Calculated properties

trigonal GeBi₂Sb₂Se₇ [P3m1, no. 156], +1% biaxial strain in the (0001) plane, other dimensions held | rVV10 | energy relative to the unstrained cell: 1.899 meV/atom | mean in-plane stress, positive in tension: 1.058 GPa
triclinic SbI₃Cl₈ [P1̄, no. 2], -0.5% uniaxial strain along [100] | MACE-MPA-0+D3(BJ) (machine-learned potential) | energy relative to the unstrained cell: 0.037 meV/atom | uniaxial stress, positive in tension: -0.072 GPa
stannite Cu2CdSnSe4 [I-42m], -0.5% biaxial strain in the (001) plane | PET-MAD-S 1.6 (machine-learned potential) | energy relative to the unstrained cell: 0.211 meV/atom | mean in-plane stress, positive in tension: -0.276 GPa
trigonal Te [P3221], -1.5% uniaxial strain along [1-100] | PBE+D3(BJ) | energy relative to the unstrained cell: 0.741 meV/atom | uniaxial stress, positive in tension: -0.487 GPa
YLuO3 [P3m1], +1.6% uniaxial strain along [0001] | r2SCAN | energy relative to the unstrained cell: 1.350 meV/atom | uniaxial stress, positive in tension: 2.236 GPa
cubic ZrPdSn [F4̄3m, no. 216], +1.5% biaxial strain in the (111) plane, other dimensions held | MACE-MPA-0 (machine-learned potential) | energy relative to the unstrained cell: 7.898 meV/atom | mean in-plane stress, positive in tension: 3.724 GPa
cubic BTO, +2.25% shear strain between [001] and [110] | PBE | energy relative to the unstrained cell: 2.456 meV/atom | shear stress: 2.700 GPa
Sc3GaO6 [R3], +3% biaxial strain in the (11-20) plane | PET-MAD-S 1.6 (machine-learned potential) | energy relative to the unstrained cell: 17.17 meV/atom | mean in-plane stress, positive in tension: 7.842 GPa